Calculated properties

| compound | case | method | closest nonbonded contact between adsorbate H and surface S [angstrom] |
|---|---|---|---|
| SiH(NMe2)3 adsorbed on a free monolayer of WS2 | not dissociated, surface concentration 0.72E14 cm-2 | r²SCAN+rVV10 | 2.84 |